compound & space group & system & method & remark & result \\
\hline
B1 indium nitride & - & - & PBE+D3(BJ) & - & density of states within about 0.2 eV of the Fermi level 0.011 states/eV per atom \\
TiTaSiGe & No. 47 & - & DFT (PBEsol) & - & density of states within about 0.2 eV of the Fermi level 0.481 states/eV per atom \\
PtSi (platinum silicide) & No. 186 & - & DFT (PBE) & - & density of states within about 0.2 eV of the Fermi level 0.331 states/eV per atom; mean Fermi velocity 9.193 10⁵ m/s; shear modulus (Hill average) 9.61 GPa; Young's modulus (Hill average) 27.96 GPa; energy relative to the Pnma structure 269.0 meV/atom \\
ordered Nb0.4Ta0.6 & No. 139 & on the lattice of Nb2W3 & DFT (r2SCAN) & - & density of states within about 0.2 eV of the Fermi level 1.227 states/eV per atom \\
Ga3AlN3P & P3m1 & -0.75% biaxial strain in the (0001) plane & r²SCAN+D3(BJ) & - & density of states within about 0.2 eV of the Fermi level 0.055 states/eV per atom \\
TaWSe4 & - & sheet, +2.25% biaxial strain in its plane & DFT (PBEsol) & - & density of states within about 0.2 eV of the Fermi level 0.492 states/eV per atom; energy relative to the unstrained cell 12.74 meV/atom; mean in-plane stress, positive in tension 2.840 N/m \\
ZrNiGe2 & No. 26 & - & revTPSS & - & density of states within about 0.2 eV of the Fermi level 0.550 states/eV per atom \\
ordered Hf0.4Zr0.6N & No. 139 & - & DFT (PBEsol) & - & density of states within about 0.2 eV of the Fermi level 0.320 states/eV per atom \\
MnGa2PbO6 & No. 187 & - & revTPSS & - & density of states within about 0.2 eV of the Fermi level 0.120 states/eV per atom; spin polarisation near the Fermi level 23.10 %; largest spin moment on one atom 3.607 μB \\
rutile vanadium dioxide & - & - & DFT (PBEsol) & - & density of states within about 0.2 eV of the Fermi level 0.517 states/eV per atom; spin polarisation near the Fermi level 92.14 %; largest spin moment on one atom 0.829 μB \\
Zr2TiNbC2Si2 & No. 25 & -0.8% biaxial strain in the (010) plane & DFT (r2SCAN) & - & density of states within about 0.2 eV of the Fermi level 0.448 states/eV per atom; energy relative to the unstrained cell 1.981 meV/atom; mean in-plane stress, positive in tension -2.587 GPa \\
TaSnPtS6 & No. 156 & -2% uniaxial strain along [1-100] & PBEsol+SOC & - & density of states within about 0.2 eV of the Fermi level 0.226 states/eV per atom \\
YNi2B2C & I4/mmm & - & DFT-LDA & - & density of states within about 0.2 eV of the Fermi level 0.469 states/eV per atom \\
Ag3CuNi2Sn2 & No. 115 & +0.8% biaxial strain in the (001) plane & DFT (r2SCAN) & - & density of states within about 0.2 eV of the Fermi level 0.401 states/eV per atom \\
PdPtSn8 & No. 21 & -1.5% uniaxial strain along [100] & LAK & - & density of states within about 0.2 eV of the Fermi level 0.352 states/eV per atom; energy relative to the unstrained cell 1.540 meV/atom; uniaxial stress, positive in tension -0.676 GPa \\
NbW6 & No. 69 & -1% uniaxial strain along [100] & DFT (PBEsol) & doubtful: the k-mesh, or the interpolation on it, may be too coarse & density of states within about 0.2 eV of the Fermi level 0.402 states/eV per atom \\
Zn2PF & P-6m2 & - & DFT (r2SCAN) & - & density of states within about 0.2 eV of the Fermi level 0.055 states/eV per atom \\
CrGeTe2 & No. 58 & -0.8% biaxial strain in the (001) plane & DFT (PBE) & - & density of states within about 0.2 eV of the Fermi level 0.263 states/eV per atom; spin polarisation near the Fermi level 98.07 %; largest spin moment on one atom 3.445 μB; energy relative to the unstrained cell 0.930 meV/atom; mean in-plane stress, positive in tension -0.611 GPa \\
PbVS3 & No. 221 & - & DFT (PBEsol) & - & density of states within about 0.2 eV of the Fermi level 0.686 states/eV per atom \\
Zr3Ti3In2C2 & No. 115 & +0.75% biaxial strain in the (001) plane & DFT (r2SCAN) & - & density of states within about 0.2 eV of the Fermi level 0.623 states/eV per atom \\
Ti2SeS & Imm2 & - & DFT (PBEsol) & doubtful & density of states within about 0.2 eV of the Fermi level 0.211 states/eV per atom \\
TiWCN & No. 160 & - & r²SCAN+rVV10 & - & density of states within about 0.2 eV of the Fermi level 0.319 states/eV per atom; mean Fermi velocity 6.452 10⁵ m/s \\
Co4HfZrSi4 & No. 12 & - & DFT (r2SCAN) & - & density of states within about 0.2 eV of the Fermi level 0.478 states/eV per atom \\
ReSSe & R3m & - & rev-vdW-DF2 & - & density of states within about 0.2 eV of the Fermi level 0.685 states/eV per atom; mean Fermi velocity 3.549 10⁵ m/s \\
RuAl (ruthenium aluminide) & No. 187 & on the lattice of RuIr & rSCAN & - & density of states within about 0.2 eV of the Fermi level 0.805 states/eV per atom \\
Pb2HfNbO6 & No. 123 & -1.2% biaxial strain in the (110) plane & DFT (PBEsol) & - & density of states within about 0.2 eV of the Fermi level 0.425 states/eV per atom; energy relative to the unstrained cell 5.100 meV/atom; mean in-plane stress, positive in tension -4.823 GPa \\
PbCdSSe & No. 123 & - & RPBE & - & density of states within about 0.2 eV of the Fermi level 0.131 states/eV per atom \\
L11 NiCu & - & - & DFT (PBEsol) & doubtful & density of states within about 0.2 eV of the Fermi level 0.895 states/eV per atom \\
IrRhCu6 & No. 187 & - & DFT (PBEsol) & - & density of states within about 0.2 eV of the Fermi level 0.890 states/eV per atom \\
ScCo3B2 & No. 191 & -1.5% biaxial strain in the (11-20) plane & DFT (PBE) & - & density of states within about 0.2 eV of the Fermi level 0.528 states/eV per atom; energy relative to the unstrained cell 6.601 meV/atom; mean in-plane stress, positive in tension -7.019 GPa \\
ordered Ta1.5Nb1.5Sn & No. 25 & +1% uniaxial strain along [100] & DFT-LDA & - & density of states within about 0.2 eV of the Fermi level 1.219 states/eV per atom \\
ordered GeS1.5Se0.5 & No. 156 & on the lattice of Ti2S3Se & DFT-LDA & - & density of states within about 0.2 eV of the Fermi level 0.183 states/eV per atom \\